DFT results

Formula & Case & Theory & Shortest N-Ti bond length between adsorbate and surface [Å] \\
\hline
SiH2(NEt2)2 adsorbed on bare Ti(0001) & coverage 0.64 per nm², reacted: split into SiC8H20N2 (on Ti) and 2 × H (on Ti), 1 Si-H and 1 C-H bonds opened & vdW-DF2 & 2.26 \\